Calculated properties

Within HISS, UCo₄Sn in F4̄3m (+1.5% [111] uniaxial strain) is found to have an average volume per atom of 13.3 Å³/atom.
Within PBEsol+D3(BJ), Rb₃NaAu₂Bi₂ in Pm is found to have a CBM effective mass of 0.22 m₀.
Sr₂TeSeV₄O₁₆ in C2/m (+1% [100] uniaxial strain) was studied in PBEsol, where its average volume per atom equals 15.2 Å³/atom.
Cu₂SrGeS₄ in I4̄2m was studied in HSE03, where its calculated minimum direct energy gap equals 1.886 eV.
Within optB88-vdW, Zn₂ScPN₄ in I4̄ is found to have an average volume per atom of 11.7 Å³/atom.
C₄Br₂F₆Te in C2/c (at p = 3 GPa) was studied in r2SCAN+D3(BJ), where its calculated band gap equals 2.50 eV.
Within PBEsol, Zn₃Ga₂Se₆ in R3 (biaxially strained by -2% in the (101̄0) plane) is found to have a CBM effective mass of 0.14 m₀.
Within r2SCAN, Mn₂Fe₃Ga₄ in P3̄m1 (at p = 12 GPa) is found to have a DOS within ~0.2 eV of EF of 0.436 states/eV per atom, a near-EF spin polarization of -14.79 % and a largest atomic spin magnetic moment of 3.283 μB.
TaIr₃Al₂ in P4/mmm was studied in RPA@r2SCAN, where its formation energy per atom equals -0.92 eV atom⁻¹.
La₄GeP₂Se in Imma was studied in SG4, where its DOS within ~0.4 eV of EF equals 0.344 states/eV per atom.
Within SCAN, Hf₂GeSiO₈ in I4̄ (biaxially strained by +0.5% in the (001) plane) (remark: doubtful) is found to have a direction-averaged hole mass mh (harmonic mean) of 1.491 m₀.
CsLaSn₂O₆ in P4/mmm was studied in r2SCAN+rVV10, where its CBM effective mass equals 0.21 m₀.